[r2SCAN+rVV10] a-Si₂N₂O slab carrying 1.7 NH₂, 3.4 OH and 3.4 NH per nm² of surface, etch step (*N)(*O)2SiF + HF(g) + NH3(g) → (*O)2SiF2 + *NH + NH3(g) (HF breaking the Si-N back bond, with NH3 as the proton's relay), Si site, starting neighbours F 1.59 Å, O 1.62 Å, O 1.62 Å, N 1.70 Å, the 1.70 Å bond breaks, 1.18 nm² surface cell (remark: one patch of a glass that a learned potential made; one site of one small amorphous model; the surface is metastable, as it has a lower form): highest occupied level of the slab (before the step, relative to vacuum) = -6.01 eV, lowest unoccupied level of the slab (before the step, relative to vacuum) = -1.52 eV